## BeZnGe₂As₄ (space group I-4)
r²SCAN+D3(BJ) results
effective mass of electrons: 0.21 m₀

## BaAuIn₃ (space group I4mm), -1% biaxial strain in the (110) plane
r2SCAN meta-GGA results
out-of-plane strain normal to (110): 1.001 %

## Ba₂OTe (space group P4/nmm), +4.5% shear strain between [001] and [100]
r2SCAN meta-GGA results
average nearest-neighbor distance: 2.785 angstrom
shortest O–X distance (X in the first shell): 2.444 angstrom
first-shell O bond distance (max.): 2.728 angstrom

## BaRhCoP2 (space group I-4m2)
r2SCAN meta-GGA results
DOS near EF (about ±0.2 eV): 0.780 states/eV per atom

## Co₂RuSi₂ (space group Fmmm)
HSE06 hybrid DFT results
theoretical E_gap: 0.0 eV

## BaCa₂I₆ (space group R-3m)
r²SCAN+rVV10 results
theoretical density: 4.136 g/cm3
average nearest-neighbor distance: 3.242 angstrom
a-axis length: 4.648 angstrom
unit-cell parameter c: 63.02 angstrom
mean Ca-site bond distance (CN = 6): 3.169 angstrom

## Ca₂PtO₄ (space group Cmmm)
DFT-LDA results
theoretical E_gap: 1.2 eV

## Ag₂SnGeBr₆ (space group R3), -4.5% uniaxial strain along [0001]
r2SCAN meta-GGA results
lowest q = 0 optical phonon frequency ν_opt (minus sign if imaginary): 28.03 cm^-1